Simulation summary

crystal & system & method & remark & result \\
\hline
an O vacancy in amorphous In-Ga-Zn oxide (In:Ga:Zn = 3:1:2) & 168-atom sample no. 4 & r2SCAN + transition-state theory & a learned potential made the glass; not checked against measurements; corrected for the glass's own relaxation & log10 of the Arrhenius prefactor of the diffusivity in cm²/s for charge +2 between 100 and 400 °C -0.5 \\
interstitial hydrogen in amorphous indium zinc oxide (In:Zn = 2:1) & structure 2, 168 atoms per cell & r2SCAN + transition-state theory & a learned potential made the glass; the activation energy is too high, to judge by measurements & log10 of the Arrhenius prefactor of the diffusivity in cm²/s for charge +1 between 100 and 400 °C -0.9 \\